Computed values

At the QSGW level, Al1 Cd1 Sb1 Te1 (R3m) shows a calculated band gap E$_{g}$ of 2.25 eV.

At the r2SCAN+rVV10 level, the Br48 Sb15 Tl1 (001) surface (Cm) shows a surface formation energy of 0.13 J m-2.

At the r2SCAN level, ScZr6N8 (Fm-3m) shows a ρ of 6.25 g cm⁻³, a signed distance to the hull of all other phases (positive above) of 28 meV atom⁻¹, a cohesive energy of 7.00 eV atom⁻¹ and a density of states at the Fermi level of 0.16 per eV per atom.

According to r2SCAN, a (01$\bar{1}$5) slab of indium fluoride (InF$_{3}$) (R$\bar{3}$c) (remark: may be polar) has a surface formation energy of 0.98 J m-2.